Relaxed structures from a DFT study of Ni on Si's site at the Si core of the Frank partial of vacancy type in SiC (P63mc)

They can include metastable forms and reference structures, such as a clean host or a free molecule. Learned potentials proposed many of the starting structures, and made any amorphous part.

The defect in the dipole's cell (C360NiSi359, charge -2), relaxed in r2SCAN:
720
Lattice="15.9459 -19.0004 0.0069 16.0182 19.0004 0.1043 0 0 12.3107" pbc="T T T"
C 15.934 -9.075 0.032
Si 19.472 -8.434 0.049
C 21.25 -9 0.052
Si 24.797 -8.038 0.065
C 14.196 -6.489 0.05
C 19.48 -6.548 0.07
Si 15.983 -5.929 0.067
Si 21.237 -5.863 0.074
C 16.033 -4.059 0.101
C 21.253 -4.002 0.091
C 10.711 -3.708 0.067
Si 17.8 -3.435 0.105
Si 12.552 -3.337 0.101
C 17.876 -1.563 0.141
Si 21.365 -0.903 0.141
C 8.989 2.862 0.119
C 19.485 3.426 0.141
Si 21.245 3.996 0.132
Si 16.036 4.055 0.147
C 10.688 5.602 0.115
Si 7.115 5.745 0.067
C 16.009 5.93 0.12
C 21.27 5.86 0.098
Si 12.458 6.374 0.118
Si 17.773 6.57 0.112
C 7.125 7.651 0.065
C 12.467 8.252 0.097
C 17.766 8.465 0.09
Si 10.659 8.682 0.087
Si 15.991 9.078 0.091
C 10.661 10.561 0.067
C 12.694 -1.511 0.182
Si 10.984 -0.871 0.233
Si 16.14 -0.934 0.154
C 16.129 0.931 0.184
Si 14.395 1.55 0.202
Si 19.549 1.554 0.198
C 14.294 3.409 0.159
Si 10.735 3.744 0.153
C 11.045 0.917 0.291
C 21.273 0.925 0.264
Si 9.225 1.022 0.397
Si 6.353 0.231 1.224
C 25.308 0.355 1.24
C 4.492 -0.357 1.347
C 7.999 -3.317 1.407
C 2.628 -2.902 1.448
Si 4.455 -2.306 1.42
Si 0.782 0.321 1.431
C 16.779 -16.754 1.474
C 18.614 -14.202 1.522
C 13.224 -14.043 1.507
Si 15.019 -13.494 1.518
Si 20.402 -13.52 1.549
C 15.038 -11.572 1.545
C 9.726 -11.105 1.522
Si 13.278 -10.83 1.541
C 7.943 -8.387 1.504
Si 11.511 -8.15 1.541
C 6.165 -5.673 1.478
Si 7.97 -5.225 1.464
C 30.896 -0.308 1.546
Si 27.146 0.519 1.504
C 6.347 2.285 1.48
Si 2.657 2.876 1.472
C 20.399 -11.591 1.575
Si 18.604 -10.998 1.563
C 18.597 -9.098 1.581
C 13.263 -8.933 1.557
C 23.923 -8.751 1.602
Si 16.828 -8.457 1.577
Si 22.117 -8.306 1.596
C 16.844 -6.568 1.602
C 22.115 -6.443 1.609
C 11.52 -6.266 1.557
Si 18.612 -5.935 1.612
Si 13.34 -5.833 1.591
Si 23.864 -5.709 1.604
C 18.648 -4.064 1.638
C 13.4 -3.983 1.636
C 23.838 -3.899 1.604
Si 15.186 -3.417 1.646
Si 20.402 -3.399 1.638
Si 9.818 -3.012 1.609
Si 25.479 -2.961 1.609
C 29.11 -2.934 1.574
Si 24.226 -1.063 1.56
C 27.35 2.505 1.58
Si 29.162 3.015 1.589
Si 8.037 3.305 1.632
Si 23.865 3.743 1.617
C 8.027 5.215 1.618
C 23.923 5.631 1.595
Si 25.738 5.981 1.613
Si 9.776 6.096 1.646
Si 20.418 6.505 1.642
C 9.796 7.978 1.629
Si 7.981 8.373 1.606
C 15.122 8.422 1.634
C 20.415 8.393 1.622
Si 23.992 8.716 1.613
Si 13.328 8.942 1.631
Si 18.656 9.076 1.625
C 13.317 10.84 1.61
C 18.64 10.977 1.608
Si 11.508 11.303 1.604
Si 22.202 11.413 1.604
Si 16.857 11.634 1.606
C 11.495 13.213 1.592
C 16.84 13.555 1.586
Si 13.213 14.094 1.585
Si 18.637 14.174 1.579
Si 14.967 16.756 1.561
C 15.28 -1.553 1.691
C 20.492 -1.542 1.672
Si 13.555 -0.916 1.719
Si 18.742 -0.932 1.683
C 18.704 0.931 1.733
Si 16.971 1.562 1.721
C 11.68 3.32 1.703
C 16.896 3.439 1.689
C 22.063 3.383 1.663
Si 13.412 3.989 1.693
Si 18.648 4.053 1.682
C 13.371 5.84 1.661
C 18.64 5.933 1.654
Si 15.127 6.536 1.656
C 9.952 -1.18 1.802
C 13.571 0.926 1.751
Si 11.832 1.505 1.805
Si 22.24 1.538 1.8
C 8.766 -0.07 2.045
C 7.283 -0.559 2.61
Ni 24.343 1.174 2.795
Si 7.18 -2.51 2.901
Si 3.561 0.304 2.92
C 14.037 -16.696 3.013
Si 15.862 -16.102 3.019
Si 12.355 -13.32 3.05
Si 8.845 -7.852 3.042
C 8.833 -5.949 3.02
Si 5.312 -4.948 3.009
C 5.346 -3.003 2.97
C 1.718 -0.325 2.959
C 3.584 2.236 3.002
Si 5.4 2.907 3.028
C 15.909 -14.175 3.051
Si 17.706 -13.559 3.064
C 17.714 -11.638 3.095
C 12.374 -11.394 3.074
Si 15.938 -10.972 3.089
Si 21.262 -10.886 3.122
Si 10.63 -10.577 3.063
C 15.934 -9.075 3.109
C 21.25 -9 3.13
C 10.598 -8.679 3.073
Si 14.176 -8.368 3.102
Si 19.472 -8.435 3.126
Si 24.798 -8.04 3.142
C 14.196 -6.489 3.127
C 19.48 -6.549 3.148
C 24.8 -6.175 3.14
Si 15.983 -5.929 3.144
Si 10.661 -5.573 3.096
Si 26.52 -5.258 3.137
C 10.711 -3.708 3.144
Si 22.993 -3.309 3.142
C 26.497 -3.343 3.133
Si 28.155 -2.324 3.109
C 23.143 -1.433 3.126
C 28.07 -0.279 3.058
Si 29.947 0.349 3.082
Si 26.466 3.246 3.135
C 5.381 4.87 3.081
C 26.577 5.218 3.145
Si 7.115 5.745 3.144
Si 23.078 6.319 3.145
C 7.125 7.651 3.143
C 23.074 8.204 3.15
C 10.663 10.56 3.145
C 21.303 10.848 3.145
C 15.973 10.981 3.148
Si 14.172 11.555 3.145
Si 19.538 11.586 3.143
C 14.146 13.494 3.127
C 19.528 13.507 3.122
Si 15.925 14.189 3.122
C 15.903 16.116 3.102
Si 17.724 16.751 3.088
Si 21.236 -5.863 3.151
C 16.033 -4.059 3.179
C 21.252 -4.003 3.169
Si 17.8 -3.435 3.183
Si 12.551 -3.337 3.179
C 17.876 -1.563 3.218
Si 16.14 -0.934 3.231
Si 21.372 -0.904 3.213
C 8.988 2.862 3.197
C 24.626 3.078 3.152
C 14.295 3.409 3.236
C 19.494 3.424 3.224
Si 10.734 3.744 3.23
Si 21.257 3.985 3.215
Si 16.037 4.055 3.225
C 10.688 5.602 3.193
C 16.01 5.93 3.198
C 21.273 5.854 3.184
Si 12.458 6.374 3.195
Si 17.773 6.569 3.19
C 12.467 8.252 3.174
C 17.767 8.464 3.168
Si 10.659 8.682 3.165
Si 21.322 8.953 3.158
Si 15.991 9.078 3.168
C 12.694 -1.511 3.26
Si 10.984 -0.871 3.311
C 16.13 0.93 3.26
C 21.33 0.924 3.325
Si 14.397 1.549 3.279
Si 19.581 1.552 3.27
C 11.045 0.917 3.369
Si 9.225 1.022 3.475
Si 6.352 0.231 4.302
C 4.492 -0.357 4.425
Si 7.97 -5.225 4.541
C 7.999 -3.317 4.485
C 2.628 -2.902 4.525
Si 4.455 -2.306 4.497
Si 0.783 0.322 4.508
C 25.348 0.429 4.503
Si 2.658 2.876 4.549
C 16.78 -16.754 4.551
C 18.615 -14.202 4.599
C 13.228 -14.039 4.584
Si 15.022 -13.492 4.593
Si 20.402 -13.52 4.626
C 15.039 -11.571 4.622
C 9.728 -11.1 4.6
Si 18.605 -10.997 4.64
Si 13.279 -10.829 4.614
C 13.264 -8.932 4.632
C 7.943 -8.386 4.582
Si 11.511 -8.15 4.617
C 11.52 -6.265 4.635
C 6.165 -5.673 4.556
Si 24.26 -1.06 4.601
C 30.896 -0.308 4.624
Si 27.188 0.512 4.59
C 6.347 2.285 4.558
Si 14.968 16.756 4.639
C 20.399 -11.59 4.653
C 18.597 -9.098 4.659
C 23.923 -8.751 4.68
Si 16.829 -8.457 4.655
Si 22.117 -8.306 4.674
C 16.845 -6.568 4.68
C 22.117 -6.441 4.687
Si 18.612 -5.934 4.689
Si 13.34 -5.833 4.668
Si 23.866 -5.71 4.679
C 18.649 -4.063 4.715
C 13.4 -3.983 4.713
C 23.845 -3.899 4.677
Si 15.186 -3.417 4.723
Si 20.403 -3.397 4.713
Si 9.818 -3.012 4.686
Si 25.49 -2.966 4.667
C 29.112 -2.936 4.652
C 20.494 -1.539 4.749
C 27.369 2.511 4.658
Si 29.173 3.02 4.66
Si 8.037 3.305 4.71
Si 23.872 3.797 4.661
C 8.027 5.215 4.696
C 23.921 5.661 4.688
C 13.371 5.84 4.738
C 18.64 5.932 4.732
Si 25.742 5.99 4.684
Si 9.776 6.096 4.724
Si 15.127 6.536 4.733
Si 20.418 6.506 4.72
C 9.796 7.979 4.706
Si 7.981 8.374 4.684
C 15.122 8.422 4.711
C 20.415 8.393 4.701
Si 23.991 8.717 4.69
Si 13.328 8.942 4.709
Si 18.656 9.076 4.703
C 13.318 10.84 4.687
C 18.64 10.977 4.685
Si 11.508 11.302 4.682
Si 22.202 11.414 4.682
Si 16.857 11.634 4.683
C 11.495 13.213 4.671
C 16.84 13.555 4.664
Si 13.214 14.093 4.663
Si 18.637 14.174 4.656
C 15.28 -1.553 4.768
Si 13.555 -0.916 4.796
Si 18.744 -0.932 4.759
C 13.571 0.926 4.828
C 18.715 0.931 4.8
Si 16.977 1.562 4.793
C 11.68 3.32 4.781
C 16.897 3.439 4.766
C 22.084 3.365 4.766
Si 13.413 3.989 4.77
Si 18.649 4.052 4.759
C 9.952 -1.18 4.879
Si 11.832 1.505 4.882
Si 22.254 1.512 4.903
C 8.766 -0.07 5.122
C 7.283 -0.559 5.688
Si 24.516 1.278 5.909
C 5.346 -3.002 6.047
Si 7.18 -2.51 5.978
C 1.719 -0.325 6.037
Si 3.562 0.305 5.998
C 14.042 -16.693 6.091
Si 15.866 -16.101 6.096
C 15.911 -14.173 6.128
Si 17.707 -13.557 6.142
Si 12.376 -13.3 6.126
Si 10.633 -10.573 6.14
Si 8.846 -7.851 6.12
C 8.833 -5.948 6.098
Si 5.312 -4.947 6.087
C 28.094 -0.276 6.148
C 3.584 2.237 6.08
Si 5.4 2.907 6.106
C 17.715 -11.638 6.172
C 12.383 -11.382 6.152
Si 15.938 -10.971 6.166
Si 21.262 -10.886 6.2
C 15.934 -9.074 6.187
C 21.251 -8.999 6.208
C 10.599 -8.677 6.151
Si 14.176 -8.368 6.179
Si 19.473 -8.433 6.204
Si 24.797 -8.038 6.221
C 14.196 -6.488 6.205
C 19.482 -6.547 6.225
C 24.8 -6.172 6.219
Si 15.983 -5.929 6.222
Si 21.239 -5.86 6.227
Si 10.662 -5.573 6.173
Si 26.519 -5.256 6.214
C 21.257 -3.997 6.245
C 10.711 -3.707 6.222
Si 23 -3.302 6.21
C 26.493 -3.331 6.208
Si 28.161 -2.323 6.188
C 23.169 -1.415 6.183
Si 29.961 0.351 6.168
C 24.704 3.106 6.187
Si 26.54 3.322 6.195
C 5.381 4.87 6.158
C 26.602 5.253 6.222
Si 7.115 5.745 6.222
Si 23.072 6.332 6.225
C 7.125 7.651 6.221
C 23.071 8.212 6.231
C 17.766 8.464 6.246
Si 10.659 8.682 6.243
Si 21.32 8.956 6.236
Si 15.991 9.078 6.246
C 10.662 10.561 6.223
C 21.302 10.85 6.223
C 15.972 10.981 6.226
Si 14.172 11.555 6.222
Si 19.537 11.587 6.22
C 14.146 13.494 6.205
C 19.528 13.508 6.2
Si 15.926 14.189 6.2
C 15.904 16.116 6.18
Si 17.725 16.751 6.166
C 16.033 -4.059 6.256
Si 17.8 -3.434 6.259
Si 12.552 -3.337 6.256
C 17.877 -1.562 6.294
C 12.694 -1.511 6.337
Si 16.141 -0.934 6.308
Si 21.375 -0.901 6.287
C 16.133 0.931 6.334
C 8.988 2.862 6.275
C 14.295 3.409 6.313
C 19.49 3.423 6.304
Si 10.734 3.744 6.308
Si 21.252 3.983 6.291
Si 16.036 4.055 6.302
C 10.687 5.602 6.271
C 16.009 5.93 6.275
C 21.272 5.853 6.263
Si 12.458 6.374 6.273
Si 17.772 6.569 6.267
C 12.467 8.252 6.252
Si 10.984 -0.871 6.388
C 11.045 0.917 6.446
C 21.294 0.923 6.407
Si 14.398 1.549 6.354
Si 19.562 1.549 6.351
Si 9.225 1.022 6.552
Si 6.353 0.231 7.38
C 4.492 -0.357 7.503
C 25.278 0.47 7.538
C 16.782 -16.753 7.63
C 6.165 -5.672 7.634
Si 7.97 -5.224 7.619
C 7.999 -3.316 7.562
C 2.628 -2.901 7.603
Si 4.455 -2.306 7.575
Si 0.787 0.322 7.588
C 6.347 2.285 7.636
Si 2.659 2.876 7.628
C 18.615 -14.201 7.677
C 13.233 -14.036 7.662
Si 15.026 -13.49 7.672
Si 20.402 -13.519 7.704
C 15.041 -11.569 7.7
C 20.399 -11.59 7.73
C 9.729 -11.096 7.678
Si 18.605 -10.997 7.718
Si 13.282 -10.824 7.694
C 18.597 -9.097 7.736
C 13.265 -8.929 7.712
Si 16.829 -8.457 7.732
C 7.944 -8.383 7.66
Si 11.512 -8.149 7.696
C 11.52 -6.264 7.713
Si 13.34 -5.833 7.746
C 29.112 -2.936 7.731
Si 24.234 -1.08 7.697
C 30.904 -0.307 7.706
Si 27.189 0.528 7.654
C 27.369 2.524 7.731
Si 29.182 3.023 7.738
Si 23.882 3.797 7.735
C 11.494 13.217 7.749
C 16.84 13.556 7.742
Si 13.215 14.093 7.742
Si 18.637 14.174 7.734
Si 14.971 16.756 7.718
C 23.923 -8.75 7.758
Si 22.118 -8.303 7.751
C 16.845 -6.567 7.758
C 22.117 -6.438 7.764
Si 18.612 -5.934 7.767
Si 23.866 -5.703 7.757
C 18.65 -4.062 7.792
C 13.4 -3.983 7.791
C 23.845 -3.887 7.755
Si 15.187 -3.417 7.8
Si 20.405 -3.398 7.79
Si 9.819 -3.012 7.764
Si 25.495 -2.962 7.75
C 15.28 -1.553 7.845
C 20.498 -1.541 7.824
Si 18.743 -0.933 7.836
Si 8.037 3.306 7.787
C 16.894 3.439 7.844
C 22.093 3.362 7.836
Si 13.412 3.989 7.848
Si 18.644 4.053 7.837
C 8.027 5.215 7.774
C 23.93 5.651 7.753
C 13.37 5.84 7.816
C 18.638 5.933 7.81
Si 25.751 6 7.762
Si 9.776 6.096 7.801
Si 15.126 6.536 7.81
Si 20.416 6.507 7.796
C 9.796 7.979 7.784
Si 7.98 8.374 7.762
C 15.121 8.423 7.789
C 20.414 8.393 7.778
Si 23.991 8.723 7.769
Si 13.328 8.943 7.786
Si 18.655 9.077 7.78
C 13.317 10.842 7.765
C 18.64 10.977 7.763
Si 11.508 11.304 7.76
Si 22.202 11.415 7.759
Si 16.856 11.634 7.761
Si 13.555 -0.915 7.874
C 13.572 0.926 7.904
C 18.701 0.93 7.882
Si 16.969 1.562 7.872
C 11.68 3.32 7.858
C 9.952 -1.18 7.957
Si 11.833 1.505 7.959
Si 22.182 1.509 7.996
C 8.766 -0.07 8.2
C 7.283 -0.559 8.765
Si 24.48 1.279 9.012
C 5.346 -3.002 9.125
Si 7.18 -2.51 9.056
C 1.722 -0.325 9.116
Si 3.563 0.305 9.076
C 14.041 -16.692 9.169
Si 15.867 -16.1 9.175
C 15.911 -14.173 9.207
Si 17.708 -13.557 9.22
Si 12.377 -13.3 9.205
C 17.715 -11.637 9.25
C 12.382 -11.382 9.229
Si 15.939 -10.97 9.244
Si 10.633 -10.572 9.22
C 10.599 -8.676 9.229
Si 8.846 -7.85 9.199
C 8.833 -5.948 9.176
Si 5.312 -4.947 9.165
C 28.07 -0.271 9.215
Si 29.957 0.352 9.241
C 3.585 2.237 9.158
Si 5.401 2.907 9.184
C 5.381 4.87 9.236
Si 17.725 16.751 9.245
Si 21.262 -10.885 9.278
C 15.934 -9.074 9.265
C 21.251 -8.998 9.285
Si 14.177 -8.367 9.258
Si 19.472 -8.433 9.282
Si 24.797 -8.037 9.298
C 14.196 -6.488 9.283
C 19.481 -6.547 9.303
C 24.798 -6.169 9.296
Si 15.983 -5.929 9.3
Si 21.238 -5.861 9.306
Si 10.662 -5.572 9.251
Si 26.518 -5.256 9.295
C 16.033 -4.059 9.334
C 21.255 -3.998 9.324
C 10.711 -3.707 9.3
Si 17.8 -3.434 9.337
Si 12.552 -3.336 9.334
Si 22.997 -3.305 9.295
C 26.492 -3.332 9.29
Si 28.158 -2.326 9.266
C 23.16 -1.417 9.271
C 24.697 3.102 9.259
Si 26.539 3.321 9.278
C 26.6 5.25 9.299
C 10.688 5.602 9.348
Si 7.115 5.745 9.3
C 21.273 5.853 9.336
Si 23.075 6.325 9.301
Si 17.771 6.571 9.344
C 7.125 7.652 9.298
C 23.074 8.206 9.306
C 12.466 8.253 9.33
C 17.765 8.465 9.323
Si 10.658 8.683 9.321
Si 21.32 8.955 9.312
Si 15.99 9.079 9.324
C 10.661 10.563 9.301
C 21.303 10.849 9.3
C 15.972 10.982 9.304
Si 14.172 11.555 9.301
Si 19.538 11.586 9.298
C 14.146 13.494 9.284
C 19.528 13.508 9.277
Si 15.926 14.189 9.278
C 15.904 16.116 9.259
C 17.877 -1.563 9.371
C 12.694 -1.511 9.415
Si 16.14 -0.934 9.385
Si 21.365 -0.906 9.371
C 16.128 0.931 9.413
Si 14.395 1.55 9.433
Si 19.544 1.551 9.433
C 8.989 2.862 9.352
C 14.293 3.409 9.391
C 19.49 3.424 9.378
Si 10.735 3.744 9.385
Si 21.253 3.986 9.37
Si 16.033 4.056 9.379
C 16.008 5.93 9.353
Si 12.458 6.375 9.351
Si 10.984 -0.871 9.466
C 11.046 0.917 9.524
C 21.271 0.92 9.498
Si 9.225 1.022 9.63
Si 6.353 0.231 10.457
C 8 -3.316 10.64
C 4.493 -0.357 10.581
C 25.252 0.471 10.588
C 16.78 -16.754 10.708
C 13.23 -14.038 10.74
C 7.944 -8.386 10.737
C 6.165 -5.673 10.711
Si 7.97 -5.224 10.697
C 2.628 -2.902 10.681
Si 4.455 -2.306 10.653
Si 0.784 0.322 10.664
Si 27.175 0.525 10.734
C 6.348 2.285 10.713
Si 2.658 2.876 10.706
C 18.615 -14.201 10.755
Si 15.024 -13.491 10.75
Si 20.402 -13.519 10.782
C 15.04 -11.57 10.778
C 20.399 -11.59 10.808
C 9.728 -11.099 10.755
Si 18.604 -10.997 10.796
Si 13.281 -10.825 10.773
C 18.597 -9.098 10.814
C 13.264 -8.93 10.79
C 23.923 -8.75 10.835
Si 16.828 -8.457 10.811
Si 22.117 -8.304 10.829
Si 11.512 -8.149 10.775
C 16.844 -6.568 10.835
C 22.117 -6.439 10.842
C 11.52 -6.265 10.791
Si 18.612 -5.934 10.845
Si 13.34 -5.833 10.824
Si 23.865 -5.704 10.837
C 23.843 -3.889 10.836
Si 9.819 -3.012 10.842
Si 25.491 -2.96 10.835
C 29.109 -2.934 10.809
Si 24.227 -1.082 10.793
C 30.898 -0.307 10.78
C 27.363 2.519 10.808
Si 29.178 3.021 10.819
Si 23.879 3.79 10.825
C 23.929 5.646 10.829
Si 25.749 5.996 10.844
Si 7.98 8.374 10.839
Si 23.991 8.719 10.847
C 13.316 10.842 10.843
C 18.64 10.977 10.841
Si 11.507 11.305 10.838
Si 22.202 11.414 10.837
Si 16.856 11.634 10.839
C 11.492 13.218 10.828
C 16.841 13.555 10.82
Si 13.213 14.094 10.82
Si 18.637 14.174 10.812
Si 14.968 16.756 10.795
C 18.648 -4.063 10.87
C 13.4 -3.983 10.869
Si 15.187 -3.417 10.878
Si 20.402 -3.399 10.871
C 15.281 -1.553 10.923
C 20.492 -1.541 10.905
Si 18.739 -0.933 10.915
Si 8.037 3.305 10.865
C 11.68 3.32 10.936
C 16.892 3.44 10.92
C 22.088 3.364 10.911
Si 13.412 3.989 10.926
Si 18.642 4.055 10.913
C 8.027 5.215 10.851
C 13.37 5.84 10.894
C 18.638 5.934 10.885
Si 9.776 6.096 10.879
Si 15.126 6.536 10.889
Si 20.416 6.509 10.872
C 9.796 7.979 10.862
C 15.121 8.423 10.867
C 20.414 8.395 10.854
Si 13.328 8.943 10.864
Si 18.655 9.077 10.858
C 9.953 -1.18 11.034
Si 13.555 -0.915 10.952
C 13.571 0.926 10.984
C 18.694 0.93 10.964
Si 11.832 1.505 11.037
Si 16.964 1.562 10.952
Si 22.178 1.509 11.075
C 8.766 -0.07 11.278
C 7.283 -0.559 11.843
Si 7.18 -2.51 12.134
Si 24.498 1.256 12.125
C 14.035 -16.693 12.248
Si 5.312 -4.948 12.243
C 5.346 -3.003 12.203
C 1.719 -0.325 12.192
Si 3.562 0.304 12.154
C 3.584 2.236 12.235
Si 15.862 -16.101 12.254
C 15.909 -14.174 12.285
Si 17.706 -13.558 12.298
Si 12.371 -13.305 12.285
C 17.714 -11.638 12.328
C 12.38 -11.386 12.306
Si 15.937 -10.972 12.323
Si 10.631 -10.577 12.3
C 10.598 -8.679 12.307
Si 14.176 -8.369 12.336
Si 8.846 -7.852 12.276
C 8.833 -5.949 12.254
Si 10.662 -5.573 12.329
Si 28.151 -2.319 12.344
C 28.072 -0.272 12.29
Si 29.951 0.353 12.317
Si 5.4 2.907 12.261
C 24.692 3.089 12.337
C 5.381 4.87 12.314
C 15.903 16.116 12.335
Si 17.724 16.751 12.322
Si 21.262 -10.886 12.355
C 24.798 -6.172 12.374
Si 26.515 -5.253 12.375
Si 22.993 -3.305 12.378
C 26.486 -3.329 12.373
C 23.149 -1.423 12.355
Si 26.528 3.311 12.363
C 26.596 5.243 12.378
Si 23.076 6.318 12.383
C 23.074 8.203 12.382
Si 21.321 8.952 12.39
C 21.303 10.848 12.378
C 15.972 10.982 12.381
Si 14.172 11.555 12.378
Si 19.538 11.586 12.376
C 14.146 13.494 12.36
C 19.528 13.507 12.355
Si 15.926 14.189 12.355
